DFT results

BaSrBiTaO6 in R3
functional: SG4
remark: doubtful: it includes the strain energy of another functional's geometry
energy of mixing from Ba2BiTaO6 and Sr2BiTaO6 in the R-3 structure: 3.564 meV/atom